DFT results

According to scalar-relativistic r2SCAN, the lithium–indium neutral-atom pair in isolation (lowest electronic state found, spin-unrestricted) has a net number of unpaired spins (1.4 Å apart) of 2, a net number of unpaired spins (1.5 Å apart) of 2, a net number of unpaired spins (1.6 Å apart) of 2, a net number of unpaired spins (1.8 Å apart) of 2, a net number of unpaired spins (2 Å apart) of 2 and a net number of unpaired spins (2.2 Å apart) of 2.
At the GGA-PBEsol level, Ge in Fd3̄m, #227 (in uniaxial strain normal to (100), lateral lattice held) shows a true tensile stress (at 1.2% tensile strain) of 1.34 GPa, a true tensile stress (at 3% tensile strain) of 3.28 GPa, a true tensile stress (at 6% tensile strain) of 6.21 GPa, a true tensile stress (at 9% tensile strain) of 8.77 GPa, a true tensile stress (at 12% tensile strain) of 10.9 GPa and a true tensile stress (at 15% tensile strain) of 12.6 GPa.